Calculated properties

Li₂CrO₃ (C2/c) by harmonic phonons (r²SCAN+U, with PBEsol+U's Born charges) => lowest ω_opt(Γ) (r2SCAN+U, < 0 if imaginary) 62 cm⁻¹, r2SCAN+U maximum zone-center phonon frequency without the nonanalytic correction 685 cm⁻¹, min ωph(q) over cell-doubling q (r2SCAN+U, < 0 if imaginary) 109 cm⁻¹, frequency of the most unstable phonon mode from r²SCAN+U (negative, or 0 if all modes are stable) 0 cm⁻¹, maximum phonon frequency (r2SCAN+U) 738 cm⁻¹, centroid of the r2SCAN+U phonon DOS 409 cm⁻¹